At the DFT (LDA) level, Cs2HgTe2 (I4/mmm) shows a median of the optical transition energies of 4.177 eV and a directional harmonic mean hole mass ⟨1/m_h*⟩⁻¹ of 0.699 m_0.
According to DFT (PBEsol), BaSrCdF6 (Imm2) has a static relative permittivity of 10.
At the hybrid DFT (HSE06) level, Sn2F3I (Cmcm) shows a calculated lowest direct band-gap energy E_dir of 3.450 eV.
According to DD-r²SCANH, InAl3As4 (R3m) has a calculated band gap E_g of 1.9 eV.
According to MS-PBEl, Ta4Pt3 (P6/mmm) (at the lattice parameters of Ta4Co3) (remark: doubtful) has a density of states within about 0.2 eV of the Fermi energy of 0.436 states/eV per atom.
At the DFT (PBEsol) level, ScAl4P5 (I-4) shows an average high-frequency dielectric constant of 8.870 and a direction-averaged n(0) of 2.978.
According to r²SCAN+SOC, stannite-type Cu2HgGeS4 (biaxial ε_∥ = -1%, (110) plane) has a calculated lowest direct band-gap energy E_dir of 0.315 eV. Experimentally, unstrained Cu2HgGeS4 (high-temperature orthorhombic, Pmn21) has a band gap of 1.6 eV.
At the DFT (r2SCAN) level, Cd3Zn2S4Se (R3m) (ε = -1.5% along [11-20], all other strain components zero) shows an E(ε) − E(0) of 1.542 meV per atom and a uniaxial stress σ (positive in tension) of -1.415 GPa.
According to DFT (LDA), TiPtIn (P63/mmc) has a density of states within about 0.2 eV of the Fermi energy of 0.663 states/eV per atom.
At the MACE-MPA-0 (machine-learned potential) level, SrCaAuP (F-43m) shows a polycrystalline longitudinal sound velocity of 3.267 km s⁻¹, a v_t (polycrystal) of 1.653 km s⁻¹ and a Debye characteristic temperature from elastic data of 187.9 K.
According to DFT (PBEsol), ZnCd3SSe2Te (Cm) (+3% [010] uniaxial strain) (remark: without LO-TO splitting) has an ω_max(Γ) of 266 1/cm.
At the PBEsol+DMFT level, L12 PtNi3 (biaxial ε_∥ = +2%, (110) plane) shows a largest lasting magnetic moment of any d shell in the paramagnetic regime of 0.355 μ_B, a maximum equal-time d-shell moment of 1.063 μ_B and a quasi-particle mass in units of the bare band mass of 2.103.
At the DFT (LDA) level, Ti2W3N5 (P-6m2) (remark: doubtful: it includes the strain energy of another functional's geometry) shows a formation energy from the elements of -1.5 eV atom⁻¹.
According to DFT (PBEsol), TiIrPtAu (Pmmm) (on the lattice of TiIrPtNi) has a calculated band gap E_g of 0.0 eV.
At the SevenNet-l3i5 (machine-learned potential) level, Cd4Al (Immm) (remark: doubtful: it relaxed to a cell whose proportions differ from the given one's by over 8%) shows a lowest zone-center optical phonon frequency (negative if imaginary) of 37.85 1/cm.
According to r²SCAN+D3(BJ), PS2 (C2/m) (remark: without LO-TO splitting) has an ω_max(Γ) of 519 1/cm.
According to EAM (force field), CoNiCuAl3 (P3m1) (biaxial ε_∥ = -1.6%, (11-20) plane) has a mean atomic volume of 13 Å³ per atom.
According to DFT (PBEsol), MgLuNS (P4/mmm) has an average electron effective mass of 0.28 m_0.
At the SevenNet-l3i5 (machine-learned potential) level, SrRuRhP2 (I-4m2) shows a mean atomic volume of 19 Å³ per atom.
At the PET-MAD-S 1.6 (machine-learned potential) level, VNbCSn (P-3m1) shows a stiffness matrix element C44 of 82.85 GPa, a Poisson's ratio (Hill) of 0.287, a polycrystalline longitudinal sound velocity of 5.651 km s⁻¹, a v_t (polycrystal) of 3.086 km s⁻¹ and a Debye characteristic temperature from elastic data of 418.4 K.
According to DFT (LDA), BaSr2O3 (Immm) has an average electron effective mass of 0.57 m_0.
At the hybrid DFT (HSE06) level, AgGaS2 (Cc) (at the lattice parameters of AuGaS2) shows a calculated band gap E_g of 2.3 eV. In experiments on unstrained AgGaS2 (chalcopyrite, I-42d), the band gap is 2.64 eV.
At the DFT (PBEsol) level, cubic Hf3N4 (I-43d) (-3% [110] uniaxial strain) (remark: doubtful) shows a static relative permittivity of 35. As measured, Hf3N4 (amorphous) has a static permittivity of 30 (film, grown by atomic layer deposition).
At the DFT (PBEsol) level, CoLi7 (I4/mmm) shows a lowest zone-center optical phonon frequency (negative if imaginary) of 134.6 1/cm.